DFT results

[r2SCAN+rVV10 on rescaled r2SCAN geometries] VSi2 (space group P6222), He migration by the interstitial mechanism (remark: not checked against measurements; reaching this path from the most stable site may cost more): migration barrier for diffusion along [001] (without zero-point energy) = 0.12 eV, migration barrier for diffusion along [001] (with zero-point energy from r2SCAN) = 0.09 eV
[r2SCAN] IrO2 (space group P42/mnm), He migration by the interstitial mechanism (remark: not checked against measurements): migration barrier for diffusion along [001] (without zero-point energy) = 0.07 eV, migration barrier for diffusion along [001] (with zero-point energy) = 0.06 eV
[RPBE on rescaled r2SCAN geometries] Ti2N (dititanium nitride) (space group P42/mnm), He_i migration (remark: not checked against measurements; in at least one functional the barrier is too small to resolve): migration barrier for diffusion along [001] (without zero-point energy) = 0.02 eV, migration barrier for diffusion along [001] (with zero-point energy from r2SCAN) = 0.02 eV
[r2SCAN+rVV10 on rescaled r2SCAN geometries] Mo2C (dimolybdenum carbide) (space group Pbcn), B_i migration (remark: not checked against measurements): migration barrier for diffusion along [001] (without zero-point energy) = 2.22 eV, migration barrier for diffusion along [001] (with zero-point energy from r2SCAN) = 2.19 eV
[RPBE on rescaled r2SCAN geometries] TaN (tantalum mononitride) (space group P-62m), Br_i migration, in its equilibrium configuration Br kicks out a host N atom and occupies its site (remark: not checked against measurements; the small cell strains the interstitial, raising its energy; the small cell strains the saddle, raising its energy; a lower path may have been missed): migration barrier for diffusion along [001] (without zero-point energy) = 3.33 eV, migration barrier for diffusion along [001] (with zero-point energy from r2SCAN) = 3.32 eV